| Crystal | Space group | Case | Theory | Remark | Quasiparticle mass renormalization |
|---|---|---|---|---|---|
| NbHfB2 | Amm2 | - | PBEsol+DMFT | doubtful: differences from other cells or methods may come from unequal k-meshes, smearings or other settings | 1.048 |
| HfMo2VN4 | Cm | - | PBEsol+DMFT | - | 1.297 |
| GdPd3B | Pm-3m | - | PBEsol+DMFT | - | 1.022 |
| NbPdNO | P4/nmm | lattice parameters set to NbNiNO values | PBEsol+DMFT | doubtful: differences from other cells or methods may come from unequal k-meshes, smearings or other settings | 1.008 |
| Nb4FeCu3 | P4/mmm | - | PBEsol+DMFT | doubtful: differences from other cells or methods may come from unequal k-meshes, smearings or other settings | 1.226 |
| NbWB2 | Amm2 | - | PBEsol+DMFT | doubtful: differences from other cells or methods may come from unequal k-meshes, smearings or other settings | 1.032 |